DFT results

1. Sc5GeS4 (I4/m, No. 87): isotropic Eliashberg theory in r2SCAN superconducting critical temperature Tc from the isotropic Eliashberg equations 0.4 K
2. Ho4BS3 (Cmmm, No. 65): isotropic Eliashberg theory in r2SCAN superconducting critical temperature Tc from the isotropic Eliashberg equations 0.0 K
3. AlTi2B2 (Cmmm, No. 65): isotropic Eliashberg theory in r2SCAN superconducting critical temperature Tc from the isotropic Eliashberg equations 0.0 K
4. Nb3SiC (Cmcm, No. 63): isotropic Eliashberg theory in r2SCAN superconducting critical temperature Tc from the isotropic Eliashberg equations 1.2 K
5. Sc2N (Fd-3m, No. 227), spin-orbit: if heavy: isotropic Eliashberg theory in r2SCAN superconducting critical temperature Tc from the isotropic Eliashberg equations 0.2 K
6. Al8MgCa3 (R3m, No. 160): isotropic Eliashberg theory in r2SCAN superconducting critical temperature Tc from the isotropic Eliashberg equations 0.7 K
7. As3Se2 (R-3m, No. 166): isotropic Eliashberg theory in PBEsol superconducting critical temperature Tc from the isotropic Eliashberg equations 1.5 K
8. Zr5ScN4 (C2/m, No. 12): isotropic Eliashberg theory in r2SCAN superconducting critical temperature Tc from the isotropic Eliashberg equations 1.8 K
9. ZnPdZr6 (I4/mmm, No. 139): isotropic Eliashberg theory in PBEsol superconducting critical temperature Tc from the isotropic Eliashberg equations 0.6 K
10. Pt2Rh5 (C2/m, No. 12), spin-orbit: if heavy: Eliashberg theory (on r2SCAN's linear response, with PBEsol's spin-orbit correction) superconducting critical temperature Tc from the isotropic Eliashberg equations 0.7 K, anisotropic Eliashberg Tc (r2SCAN, with any spin-orbit correction) 0.8 K, electron-phonon coupling constant λ 0.44, ω_log (r2SCAN, with any SOC correction) 18.3 meV, r2SCAN electronic specific heat coefficient γ, including any spin-orbit correction 32.73 mJ/(mol K²), clean-limit London penetration depth (r2SCAN, with any spin-orbit correction) 35 nm
11. TbPt2Sn (P63/mmc): isotropic Eliashberg theory in r2SCAN superconducting critical temperature Tc from the isotropic Eliashberg equations 0.0 K
12. Al2Zn3 (R-3m, No. 166): isotropic Eliashberg theory in r2SCAN superconducting critical temperature Tc from the isotropic Eliashberg equations 0.4 K